With r2SCAN meta-GGA, we obtain for tetragonal Sc-Zr-Ti-Bi compound ScZrTi₂Bi₂ (I4mm, No. 107) a field gradient Vzz (Sc) of -2.64 ×10²¹ V/m², a field gradient's asymmetry (Sc) of 0.08, a quadrupole coupling size (Sc) of 14.0 MHz, a highest NQR line (Sc) of 3.01 MHz, a field gradient Vzz (Zr) of -7.07 ×10²¹ V/m² and a field gradient's asymmetry (Zr) of 0.06.
Calculations on tetragonal Ti-Ag-Zn compound Ti₄AgZn₅ (P4/mmm, No. 123) with r2SCAN meta-GGA yield an electrons per atom (filled shells, Ti 3d) of 3.2, a band centre from the Fermi level (filled shells, Ti 3d) of -1.46 eV, an electrons per atom (filled shells, Ag 4d) of 9.9, a band centre from the Fermi level (filled shells, Ag 4d) of -5.20 eV, an electrons per atom (filled shells, Zn 3d) of 9.9 and a band centre from the Fermi level (filled shells, Zn 3d) of -7.31 eV.